{"compound": "monoclinic hafnium oxide", "system": "substitutional carbon on the oxygen site (C_O), at the O site with 3 Hf neighbors (average distance 2.08 Å), spin moment 0 μB in the +6 charge state and 1 μB in the +5 charge state", "method": "HSE06", "remark": "it has rearranged away from the named sites; one charge is never the lowest (negative U); an unsure charge correction; the host also self-traps holes; such barriers missed their lab check, and real ones can be far lower", "classical capture barrier from the configuration-coordinate curves (hole capture at charge +5) [eV]": 0.05, "Marcus capture barrier (hole capture at charge +5) [eV]": 0.09}
{"compound": "β-silicon nitride", "system": "substitutional rhenium on the silicon site (Re_Si), N↑ − N↓ equivalent to 0 μB at q = -1 and 1 μB at q = -2, higher-lying local minimum at q = -2", "method": "DD-r2SCAN", "remark": "one charge is never the lowest (negative U); from an extrapolated curve; such barriers missed their lab check, and real ones can be far lower", "classical capture barrier from the configuration-coordinate curves (electron capture at charge -1) [eV]": 0.13}
{"compound": "hexagonal gallium nitride", "system": "substitutional osmium on the gallium site (Os_Ga), μ_tot(q = +3) = 2 μB, μ_tot(q = +2) = 1 μB", "method": "HISS", "remark": "such barriers missed their lab check, and real ones can be far lower", "classical capture barrier from the configuration-coordinate curves (hole capture at charge +2) [eV]": 0.00, "Marcus capture barrier (hole capture at charge +2) [eV]": 0.00}